First-principles data

Crystal  Symmetry  Functional  Result  expt.
monoclinic Na2PbPuS4  P2/m, monoclinic  r2SCAN shifted to the HSE06 gap  static index of refraction (electronic only) 2.64; clamped-ion dielectric permittivity ε(∞) 6.95; real part of the complex refractive index at 589 nm 2.73; optical anisotropy Δn in the long-wavelength limit 0.418; optical anisotropy Δn (589 nm) 0.658; lowest photon energy with direct absorption coefficient α_dir ≥ 1 μm⁻¹ 1.17 eV  -
monoclinic F7GeSc  P21/m, monoclinic  r2SCAN shifted to the HSE06 gap  static index of refraction (electronic only) 1.48; clamped-ion dielectric permittivity ε(∞) 2.19; real part of the complex refractive index at 589 nm 1.49; optical anisotropy Δn in the long-wavelength limit 0.024; optical anisotropy Δn (589 nm) 0.025; constringence 86  -
tetragonal Br4CuRb2  P4/mmm, tetragonal  r2SCAN+rVV10 shifted to the HSE06 gap  static index of refraction (electronic only) 1.78; clamped-ion dielectric permittivity ε(∞) 3.18; real part of the complex refractive index at 589 nm 2.10; optical anisotropy Δn in the long-wavelength limit 0.269; optical anisotropy Δn (589 nm) 0.682; lowest photon energy with direct absorption coefficient α_dir ≥ 1 μm⁻¹ 2.27 eV  -
monoclinic AsO4Sb  P21/c, monoclinic  r2SCAN shifted to the HSE06 gap  static index of refraction (electronic only) 2.02; clamped-ion dielectric permittivity ε(∞) 4.10; real part of the complex refractive index at 589 nm 2.08; optical anisotropy Δn in the long-wavelength limit 0.108; optical anisotropy Δn (589 nm) 0.120; constringence 25  -
NaLiHfO3  C2/c  r2SCAN shifted to the HSE06 gap  static index of refraction (electronic only) 1.84; clamped-ion dielectric permittivity ε(∞) 3.38; real part of the complex refractive index at 589 nm 1.87; optical anisotropy Δn in the long-wavelength limit 0.052; optical anisotropy Δn (589 nm) 0.056; constringence 47  -
monoclinic BiInS2Te  P21/m, monoclinic  r2SCAN+rVV10 shifted to the HSE06 gap  static index of refraction (electronic only) 3.35; clamped-ion dielectric permittivity ε(∞) 11.2; real part of the complex refractive index at 589 nm 4.41; optical anisotropy Δn in the long-wavelength limit 0.276; optical anisotropy Δn (589 nm) 0.847; lowest photon energy with direct absorption coefficient α_dir ≥ 1 μm⁻¹ 2.01 eV  -
γ-silver sulfide iodide  -  r2SCAN shifted to the HSE06 gap  static index of refraction (electronic only) 2.63; clamped-ion dielectric permittivity ε(∞) 6.91; real part of the complex refractive index at 589 nm 2.99; optical anisotropy Δn in the long-wavelength limit 0.024; optical anisotropy Δn (589 nm) 0.051; lowest photon energy with direct absorption coefficient α_dir ≥ 1 μm⁻¹ 2.00 eV  -
tetragonal BaN2Zr  P4/nmm, tetragonal  r2SCAN shifted to the HSE06 gap  static index of refraction (electronic only) 2.53; clamped-ion dielectric permittivity ε(∞) 6.41; real part of the complex refractive index at 589 nm 2.90; optical anisotropy Δn in the long-wavelength limit 0.149; optical anisotropy Δn (589 nm) 0.114; lowest photon energy with direct absorption coefficient α_dir ≥ 1 μm⁻¹ 2.07 eV  -
TlHg2UBr6  Fm-3m  r2SCAN+U shifted to the HSE06 gap  static index of refraction (electronic only) 2.02; clamped-ion dielectric permittivity ε(∞) 4.09; real part of the complex refractive index at 589 nm 2.08; lowest photon energy with direct absorption coefficient α_dir ≥ 1 μm⁻¹ 1.68 eV; calculated blueshift of the absorption onset from the bandgap 0.04 eV; lowest photon energy with direct absorption coefficient α_dir ≥ 10 μm⁻¹ 2.71 eV  -
monoclinic Cl2F2In2Zn  C2/m, monoclinic  r2SCAN+rVV10 shifted to the HSE06 gap  static index of refraction (electronic only) 2.19; clamped-ion dielectric permittivity ε(∞) 4.78; real part of the complex refractive index at 589 nm 2.43; optical anisotropy Δn in the long-wavelength limit 0.316; optical anisotropy Δn (589 nm) 0.555; lowest photon energy with direct absorption coefficient α_dir ≥ 1 μm⁻¹ 2.22 eV  -
rhombohedral UCmO4  R-3m, rhombohedral  r2SCAN+U shifted to the HSE06 gap  static index of refraction (electronic only) 2.28; clamped-ion dielectric permittivity ε(∞) 5.19; real part of the complex refractive index at 589 nm 2.36; optical anisotropy Δn in the long-wavelength limit 0.143; optical anisotropy Δn (589 nm) 0.158; constringence 17  -
monoclinic C12H2F8N2  P21/c, monoclinic  r2SCAN+rVV10 shifted to the HSE06 gap  static index of refraction (electronic only) 1.85; clamped-ion dielectric permittivity ε(∞) 3.41; real part of the complex refractive index at 589 nm 1.97; optical anisotropy Δn in the long-wavelength limit 0.679; optical anisotropy Δn (589 nm) 0.864; constringence 6.8  -
monoclinic AcI4Na  C2/m, monoclinic  r2SCAN+rVV10 shifted to the HSE06 gap  static index of refraction (electronic only) 1.94; clamped-ion dielectric permittivity ε(∞) 3.77; real part of the complex refractive index at 589 nm 2.01; optical anisotropy Δn in the long-wavelength limit 0.056; optical anisotropy Δn (589 nm) 0.066; constringence 21  -
orthorhombic Br5GeK2Li  Cmc21, orthorhombic  r2SCAN+rVV10 shifted to the HSE06 gap  static index of refraction (electronic only) 1.94; clamped-ion dielectric permittivity ε(∞) 3.77; real part of the complex refractive index at 589 nm 2.02; optical anisotropy Δn in the long-wavelength limit 0.055; optical anisotropy Δn (589 nm) 0.065; constringence 17  -
orthorhombic CuSrTe3Y  Cmcm, orthorhombic  r2SCAN+rVV10 shifted to the HSE06 gap  static index of refraction (electronic only) 2.85; clamped-ion dielectric permittivity ε(∞) 8.13; real part of the complex refractive index at 589 nm 3.28; optical anisotropy Δn in the long-wavelength limit 0.068; optical anisotropy Δn (589 nm) 0.050; lowest photon energy with direct absorption coefficient α_dir ≥ 1 μm⁻¹ 1.87 eV  -
monoclinic C12H15Cl2NO2S  Cc, monoclinic  r2SCAN+rVV10 shifted to the HSE06 gap  static index of refraction (electronic only) 1.70; clamped-ion dielectric permittivity ε(∞) 2.89; real part of the complex refractive index at 589 nm 1.73; optical anisotropy Δn in the long-wavelength limit 0.021; optical anisotropy Δn (589 nm) 0.026; constringence 30  -
nitratine (sodium nitrate)  -  r2SCAN shifted to the HSE06 gap  static index of refraction (electronic only) 1.56; clamped-ion dielectric permittivity ε(∞) 2.43; real part of the complex refractive index at 589 nm 1.58; optical anisotropy Δn in the long-wavelength limit 0.309; optical anisotropy Δn (589 nm) 0.331; constringence 40  refractive index 1.5 (nitratine, at 589 nm, mean refractive index), size of the birefringence 0.25 (single crystal, green light, optically negative)
AcZnSnH  P3m1  r2SCAN shifted to the HSE06 gap  static index of refraction (electronic only) 4.25; clamped-ion dielectric permittivity ε(∞) 18.1; real part of the complex refractive index at 589 nm 4.72; optical anisotropy Δn in the long-wavelength limit 0.272; optical anisotropy Δn (589 nm) 1.220; lowest photon energy with direct absorption coefficient α_dir ≥ 1 μm⁻¹ 1.21 eV  -
trigonal Cl6CrLiTl2  P-3m1, trigonal  r2SCAN+U+rVV10 shifted to the HSE06 gap  static index of refraction (electronic only) 1.98; clamped-ion dielectric permittivity ε(∞) 3.94; real part of the complex refractive index at 589 nm 2.04; optical anisotropy Δn in the long-wavelength limit 0.027; optical anisotropy Δn (589 nm) 0.030; constringence 24  -
orthorhombic CuF5Mg  Immm, orthorhombic  r2SCAN shifted to the HSE06 gap  static index of refraction (electronic only) 1.67; clamped-ion dielectric permittivity ε(∞) 2.78; real part of the complex refractive index at 589 nm 1.74; optical anisotropy Δn in the long-wavelength limit 0.219; optical anisotropy Δn (589 nm) 0.288; constringence 12  -
trigonal O8P2PdSr  P-3, trigonal  r2SCAN shifted to the HSE06 gap  static index of refraction (electronic only) 2.08; clamped-ion dielectric permittivity ε(∞) 4.34; real part of the complex refractive index at 589 nm 2.22; optical anisotropy Δn in the long-wavelength limit 0.110; optical anisotropy Δn (589 nm) 0.134; constringence 9.5  -
C17H16O2  P21  r2SCAN+rVV10 shifted to the HSE06 gap  static index of refraction (electronic only) 1.78; clamped-ion dielectric permittivity ε(∞) 3.16; real part of the complex refractive index at 589 nm 1.83; optical anisotropy Δn in the long-wavelength limit 0.131; optical anisotropy Δn (589 nm) 0.144; constringence 22  -
monoclinic H6N4O4Pt  C2/m, monoclinic  r2SCAN+rVV10 shifted to the HSE06 gap  static index of refraction (electronic only) 1.83; clamped-ion dielectric permittivity ε(∞) 3.34; real part of the complex refractive index at 589 nm 1.87; optical anisotropy Δn in the long-wavelength limit 0.346; optical anisotropy Δn (589 nm) 0.376; constringence 25  H6N4O4Pt (phase not stated): refractive index 1.779 (single crystal, middle principal value, isomer with NH3 trans to NH3)
monoclinic O9RhSe3  Cc, monoclinic  r2SCAN shifted to the HSE06 gap  static index of refraction (electronic only) 2.34; clamped-ion dielectric permittivity ε(∞) 5.46; real part of the complex refractive index at 589 nm 1.91; optical anisotropy Δn in the long-wavelength limit 0.161; optical anisotropy Δn (589 nm) 0.217; lowest photon energy with direct absorption coefficient α_dir ≥ 1 μm⁻¹ 1.46 eV  -
CsTl(SH)2  I4/m  r2SCAN+rVV10 shifted to the HSE06 gap  static index of refraction (electronic only) 2.17; clamped-ion dielectric permittivity ε(∞) 4.69; real part of the complex refractive index at 589 nm 2.30; optical anisotropy Δn in the long-wavelength limit 0.047; optical anisotropy Δn (589 nm) 0.046; constringence 11  -
trigonal Br6Na3Sc  P-31c, trigonal  r2SCAN+rVV10 shifted to the HSE06 gap  static index of refraction (electronic only) 1.77; clamped-ion dielectric permittivity ε(∞) 3.12; real part of the complex refractive index at 589 nm 1.81; optical anisotropy Δn in the long-wavelength limit 0.013; optical anisotropy Δn (589 nm) 0.015; constringence 26  -
K3CaCr2O8H  C2/m  r2SCAN+U shifted to the HSE06 gap  static index of refraction (electronic only) 1.79; clamped-ion dielectric permittivity ε(∞) 3.21; real part of the complex refractive index at 589 nm 1.85; optical anisotropy Δn in the long-wavelength limit 0.075; optical anisotropy Δn (589 nm) 0.094; lowest photon energy with direct absorption coefficient α_dir ≥ 1 μm⁻¹ 2.51 eV  -
monoclinic C14H12Fe2N2O6  P21/c, monoclinic  r2SCAN+rVV10 shifted to the HSE06 gap  static index of refraction (electronic only) 1.85; clamped-ion dielectric permittivity ε(∞) 3.41; real part of the complex refractive index at 589 nm 1.91; optical anisotropy Δn in the long-wavelength limit 0.101; optical anisotropy Δn (589 nm) 0.128; constringence 17  -
monoclinic CoS4Zr2  Cm, monoclinic  r2SCAN shifted to the HSE06 gap  static index of refraction (electronic only) 3.88; clamped-ion dielectric permittivity ε(∞) 15.0; real part of the complex refractive index at 589 nm 3.93; optical anisotropy Δn in the long-wavelength limit 0.414; optical anisotropy Δn (589 nm) 0.484; lowest photon energy with direct absorption coefficient α_dir ≥ 1 μm⁻¹ 1.05 eV  -
monoclinic Ba2S8Ti3  C2/m, monoclinic  r2SCAN+rVV10 shifted to the HSE06 gap  static index of refraction (electronic only) 2.83; clamped-ion dielectric permittivity ε(∞) 8.03; real part of the complex refractive index at 589 nm 3.52; optical anisotropy Δn in the long-wavelength limit 0.304; optical anisotropy Δn (589 nm) 0.911; lowest photon energy with direct absorption coefficient α_dir ≥ 1 μm⁻¹ 1.62 eV  -
Na2ErWO4(PO4)  Ibca  r2SCAN shifted to the HSE06 gap  static index of refraction (electronic only) 1.70; clamped-ion dielectric permittivity ε(∞) 2.91; real part of the complex refractive index at 589 nm 1.73; optical anisotropy Δn in the long-wavelength limit 0.039; optical anisotropy Δn (589 nm) 0.041; constringence 48  -
aragonite-type lanthanum borate  -  r2SCAN shifted to the HSE06 gap  static index of refraction (electronic only) 1.83; clamped-ion dielectric permittivity ε(∞) 3.35; real part of the complex refractive index at 589 nm 1.85; optical anisotropy Δn in the long-wavelength limit 0.070; optical anisotropy Δn (589 nm) 0.074; constringence 57  refractive index 1.882 (at 589 nm, greatest principal value)